DFT results

When the silicon recoil atom in silicon [#227] (PKA bonded to 4 Si, 144-atom supercell, T = 0 K, recoil about 3° off [221] and 19° from the direction to a bonded neighbor, impact parameter 0.8 Å with the Si atom 2.2 Å ahead, single trajectory at a PKA energy of 15.7 eV) is calculated with RPBE on r²SCAN geometries (remark: not checked against measurements), the excess potential energy ΔE_pot over the pristine lattice at the trajectory's highest-energy snapshot is 12.31 eV.
When the silicon recoil atom in silicon nitride (β-Si3N4 crystal structure, CN = 4 (N), 182-atom box at 0 K, [-0.23 -0.31 0.54 1] recoil, 41° from a direct hit on a bonded neighbour, N atom 3.8 Å downrange at a lateral offset of 0.8 Å, single run with E_PKA = 56.3 eV) is calculated with RPBE on r²SCAN geometries (remark: not checked against measurements), the excess potential energy ΔE_pot over the pristine lattice at the trajectory's highest-energy snapshot is 39.56 eV.
When the magnesium recoil atom in magnesia [#225] (PKA bonded to 6 O, 184-atom supercell, T = 0 K, recoil about 3° off [111] and 52° from the direction to a bonded neighbor, impact parameter 0.2 Å with the O atom 3.6 Å ahead, single trajectory at a PKA energy of 67.5 eV) is calculated with RPBE on r²SCAN geometries (remark: not checked against measurements), the excess potential energy ΔE_pot over the pristine lattice at the trajectory's highest-energy snapshot is 45.73 eV.
When the arsenic recoil atom in gallium(III) arsenide [#216] (PKA coordinated by 4 Ga, 144-atom supercell, 0 K, recoil direction [0.17 -1 0.01], 48° from the direction to a bonded neighbor, impact parameter 1.6 Å with the Ga atom 4.4 Å ahead, single trajectory, PKA energy 15.7 eV) is calculated with r²SCAN (remark: not checked against measurements), the excess potential energy ΔE_pot over the pristine lattice at the trajectory's highest-energy snapshot is 12.36 eV.
We ran r²SCAN molecular dynamics on the silicon recoil atom in ordered Si0.5Ge0.5 [#216] (PKA coordinated by 4 Ge, 144-atom supercell, 0 K, recoil direction [-1 -0.72 0.65], 11° from the direction to a bonded neighbor, impact parameter 0.5 Å with the Ge atom 2.4 Å ahead, single trajectory, PKA energy 20.6 eV) and found that its excess potential energy over the defect-free crystal at t = 3.82 fs is 1.93 eV, its excess potential energy over the defect-free crystal at t = 4.81 fs is 3.34 eV, its excess potential energy over the defect-free crystal at t = 8.17 fs is 11.05 eV, its excess potential energy over the defect-free crystal at t = 11.24 fs is 14.81 eV, its excess potential energy over the defect-free crystal at t = 16.81 fs is 4.91 eV and its excess potential energy over the defect-free crystal at t = 26.01 fs is 5.28 eV.
We ran HSE06 on r²SCAN geometries on the oxygen recoil atom in aluminium oxide (corundum, CN = 4 (Al), 190 atoms, 0 K, one run with E_PKA = 32.6 eV, direction [-0.57 1 -0.43 -0.25], 48° off a PKA-to-ligand vector, impact parameter b = 1.1 Å to O 4.5 Å ahead) (remark: not checked against measurements) and found that its excess potential energy ΔE_pot over the pristine lattice at the trajectory's highest-energy snapshot is 23.77 eV.
We ran r²SCAN molecular dynamics on the carbon recoil atom in silicon carbide [#216] (primary knock-on atom with 4 bonds to Si, initial kinetic energy 29.7 eV, directed along [-0.08 -1 -0.75], 33° from head-on with a bonded neighbor, aimed 0.5 Å wide of the C atom 3.0 Å ahead, one 184-atom simulation at 0 K) and found that its excess potential energy over the defect-free crystal at t = 2.58 fs is 4.56 eV, its excess potential energy over the defect-free crystal at t = 3.63 fs is 8.77 eV, its excess potential energy over the defect-free crystal at t = 4.73 fs is 12.13 eV, its excess potential energy over the defect-free crystal at t = 7.28 fs is 9.90 eV, its excess potential energy over the defect-free crystal at t = 10.84 fs is 11.60 eV and its excess potential energy over the defect-free crystal at t = 16.28 fs is 18.35 eV.
We ran r²SCAN molecular dynamics on the oxygen recoil atom in hafnium dioxide (monoclinic baddeleyite structure, axes a < b < c, β = 99°, bonded to 4 Hf, 192-atom cell at 0 K, kicked about 3° off the line of one of its bonds, towards that neighbour, 3° from pointing at a bonded neighbour, 53° from the c axis, on a line that passes 0.1 Å from the Hf atom 2.1 Å ahead, one trajectory after a recoil of 35.7 eV) (remark: the pseudopotentials are a few % off in the closest collision) and found that its excess potential energy over the defect-free crystal at t = 27.86 fs is 13.06 eV, its excess potential energy over the defect-free crystal at t = 41.82 fs is 21.39 eV, its excess potential energy over the defect-free crystal at t = 62.64 fs is 23.04 eV, its excess potential energy over the defect-free crystal at t = 93.02 fs is 22.89 eV, its excess potential energy over the defect-free crystal at t = 140.23 fs is 20.75 eV and its excess potential energy over the defect-free crystal at t = 207.71 fs is 15.31 eV.
When a recoiling N atom in AlN [P63mc] (wurtzite structure, bonded to 4 Al, 192-atom cell at 0 K, kicked along [0.45 -1 0.55 0.56], 32° from pointing at a bonded neighbour, on a line that passes 1.0 Å from the Al atom 1.6 Å ahead, one trajectory after a recoil of 22.6 eV) is calculated with HSE06 on r²SCAN geometries (remark: not checked against measurements), the excess potential energy ΔE_pot over the pristine lattice at the trajectory's highest-energy snapshot is 18.56 eV.
When the oxygen recoil atom in silicon dioxide (180-atom α-quartz-type supercell at 0 K, 18.8 eV transferred to a primary knock-on atom with 2 bonded Si neighbors, impulse approx. 3° from antiparallel to a PKA→Si bond and 43° from the direction toward a bonded neighbor, polar angle 109° from c, Si atom at forward distance 1.2 Å and perpendicular distance 1.1 Å, individual trajectory) is calculated with RPBE on r²SCAN geometries (remark: not checked against measurements), the excess potential energy ΔE_pot over the pristine lattice at the trajectory's highest-energy snapshot is 13.77 eV.
When the carbon recoil atom in carbon [#227] (PKA bonded to 4 C, 184-atom supercell, T = 0 K, recoil about 3° off [110] and 37° from the direction to a bonded neighbor, impact parameter 0.1 Å with the C atom 2.5 Å ahead, single trajectory at a PKA energy of 61.6 eV) is calculated with r²SCAN molecular dynamics, the excess potential energy over the defect-free crystal at t = 2.15 fs is 9.99 eV, the excess potential energy over the defect-free crystal at t = 3.27 fs is 16.21 eV, the excess potential energy over the defect-free crystal at t = 4.9 fs is 19.09 eV, the excess potential energy over the defect-free crystal at t = 7.16 fs is 32.25 eV, the excess potential energy over the defect-free crystal at t = 10.89 fs is 34.98 eV and the excess potential energy over the defect-free crystal at t = 16.48 fs is 38.31 eV.